DFT results

When monoclinic Mg₂SnSi₂O₈ [C2/m] is calculated with mBJ, the average electron effective mass is 0.51 mₑ.

We ran r2SCAN meta-GGA on orthorhombic Au₂CdPbS₄ [Pmn2₁] and found that its average electron effective mass is 0.58 mₑ.

When β-cristobalite silica [I4̄2d] (under biaxial strain of +1.2% in the (100) plane) is calculated with optB88-vdW, the average electron effective mass is 0.58 mₑ. When SiO2 (amorphous) is measured, the electron mass is 0.5 m_e (film, tunnelling effective mass, thermally grown thin oxide, Fowler-Nordheim tunnelling).

We ran optB88-vdW+U on triclinic C₆H₁₄Fe₂N₄O₄Te₂ [P1̄] (remark: doubtful) and found that its average electron effective mass is 6.23 mₑ.

When trigonal AgGaS₂ (silver gallium sulfide) [P3m1] ([112̄0] axis strained by +3%, remaining dimensions unchanged) is calculated with r2SCAN meta-GGA (remark: doubtful: the cells may differ in a second way, such as a distortion that only some of them made, so their differences needn't come from the stated change), the average electron effective mass is 0.48 mₑ.

When triclinic HfZr₂S₅Te [P1] (under biaxial strain of +1% in the (001) plane) is calculated with r²SCAN+D3(BJ) (remark: doubtful), the average electron effective mass is 0.69 mₑ.

We ran r2SCAN meta-GGA on monoclinic Cd₃S₂Te [Cm] (under biaxial strain of +4.5% in the (001) plane) and found that its average electron effective mass is 0.12 mₑ.

We ran MS-PBEl on monoclinic C₇H₁₀O₅ [P2₁] (under 6 GPa) and found that its average electron effective mass is 4.46 mₑ.

We ran r2SCAN meta-GGA on half-Heusler TiNiPb [F-43m] and found that its average electron effective mass is 0.79 mₑ.

We ran M11-L on triclinic ScAl₃P₄S₁₂Se₄ [P1] and found that its average electron effective mass is 1.03 mₑ.

We ran HSE06 hybrid DFT on Y2Se3 [P-3m1] (+1.5% shear strain between [1-100] and [0001]) (remark: doubtful) and found that its average electron effective mass is 0.37 mₑ.

We ran HSE06+D3 on trigonal CaAt₂ (calcium astatide) [P3̄m1] ((0001) in-plane biaxial strain of +3%, no out-of-plane cell relaxation) and found that its average electron effective mass is 0.23 mₑ.